Simulation summary

With MACE-MPA-0 (machine-learned potential), we obtain for tetragonal ScZrAuZn (space group P4mm) (remark: without LO-TO splitting) a maximum zone-center phonon frequency (no LO-TO splitting) of 196 cm^-1. With HSE12, we obtain for MnRuRhGe (space group F-43m) (remark: without LO-TO splitting) a maximum zone-center phonon frequency (no LO-TO splitting) of 270 cm^-1.